Computed values

In2GaN3 [Cm], -0.5% biaxial strain in the (010) plane by PET-MAD-S 1.6 (machine-learned potential) → strain energy Es 0.558 meV/atom, mean biaxial stress (tension positive) -1.319 GPa
AlCsO₂ [No. 227], -1% (001) biaxial strain by GGA-PBEsol → strain energy Es 1.161 meV/atom, mean biaxial stress (tension positive) -1.033 GPa
GeSnSi4N8 [P1], -2.4% uniaxial strain along [100] by SevenNet-l3i5 (machine-learned potential) → strain energy Es 7.188 meV/atom, tension-positive uniaxial stress -8.751 GPa
Cs₂SiCl₂F₄ [No. 139], +1% biaxial strain parallel to (110), zero out-of-plane strain by PET-MAD-S 1.6 (machine-learned potential) → strain energy Es 0.310 meV/atom, mean biaxial stress (tension positive) 0.224 GPa
Ag3Cu3Sn2 [Pm], +1.5% biaxial strain in the (001) plane by revPBE (remark: doubtful) → strain energy Es 3.318 meV/atom
SnHfSe₂Te₂, sheet, +2.4% in-plane biaxial strain by PET-OMAD-S (machine-learned potential) → strain energy Es 9.124 meV/atom, average in-plane stress σ2D (+ tensile, − compressive) 1.319 N/m
PdNi3Si4 [Pm], +1% uniaxial strain along [100] by GFN1-xTB (tight binding) (remark: doubtful: it relaxed to a cell whose proportions differ from the given one's by over 8%) → strain energy Es 0.274 meV/atom, tension-positive uniaxial stress 0.920 GPa
ordered Cd₀.₅Hg₀.₅Se₀.₅Te₀.₅ [No. 25], -2% (001) biaxial strain by Stillinger-Weber (force field) → strain energy Es 4.818 meV/atom, mean biaxial stress (tension positive) -1.252 GPa